Crystal & Space group & Functional & Result \\
\hline
tetragonal La$_{5}$PtCu$_{2}$ intermetallic & I4/mcm & r2SCAN & zz component of the Cu electric-field-gradient tensor in its principal axis system 5.41 ×10²¹ V/m²; EFG asymmetry (Cu) 0.40; Cu quadrupolar coupling magnitude 28.8 MHz; max. NQR freq. (Cu) 14.8 MHz \\
tetragonal La$_{2}$IrAu$_{3}$Ga$_{4}$ intermetallic & P$\bar{4}$m2 & r2SCAN & zz component of the La electric-field-gradient tensor in its principal axis system 3.58 ×10²¹ V/m²; EFG asymmetry (La) 0.74; La quadrupolar coupling magnitude 17.8 MHz; max. NQR freq. (La) 3.60 MHz \\
K2HF & R-3m & r2SCAN & zz component of the K electric-field-gradient tensor in its principal axis system 0.101 ×10²¹ V/m²; EFG asymmetry (K) 0.00; K quadrupolar coupling magnitude 0.148 MHz; max. NQR freq. (K) 0.074 MHz; zz component of the H electric-field-gradient tensor in its principal axis system 0.016 ×10²¹ V/m²; EFG asymmetry (H) 0.00 \\
monoclinic Mg$_{2}$Pt$_{2}$Al$_{3}$ intermetallic & C2/m & r2SCAN & zz component of the Mg electric-field-gradient tensor in its principal axis system -1.99 ×10²¹ V/m²; EFG asymmetry (Mg) 0.47; Mg quadrupolar coupling magnitude 9.55 MHz; max. NQR freq. (Mg) 2.75 MHz \\
tetragonal NaZnO$_{3}$H$_{3}$ & P4$_{2}$bc & r2SCAN & zz component of the Na electric-field-gradient tensor in its principal axis system 0.69 ×10²¹ V/m²; EFG asymmetry (Na) 0.23; Na quadrupolar coupling magnitude 1.74 MHz; max. NQR freq. (Na) 0.877 MHz; zz component of the Zn electric-field-gradient tensor in its principal axis system -3.46 ×10²¹ V/m²; EFG asymmetry (Zn) 0.96 \\
Ba4PdN & C2/m & r2SCAN+rVV10 & zz component of the N electric-field-gradient tensor in its principal axis system -1.45 ×10²¹ V/m²; EFG asymmetry (N) 0.23; N quadrupolar coupling magnitude 0.715 MHz; max. NQR freq. (N) 0.577 MHz \\
triclinic C$_{12}$H$_{18}$Cl$_{2}$N$_{2}$PdS & P$\bar{1}$ & r2SCAN+rVV10 & zz component of the S electric-field-gradient tensor in its principal axis system -15.9 ×10²¹ V/m²; EFG asymmetry (S) 0.74; S quadrupolar coupling magnitude 26.7 MHz; max. NQR freq. (S) 14.5 MHz \\
orthorhombic MnSc$_{3}$N$_{4}$ (manganese scandium nitride) & Cmmm & r2SCAN & zz component of the Mn electric-field-gradient tensor in its principal axis system 3.60 ×10²¹ V/m²; EFG asymmetry (Mn) 0.27; Mn quadrupolar coupling magnitude 28.7 MHz; max. NQR freq. (Mn) 8.48 MHz \\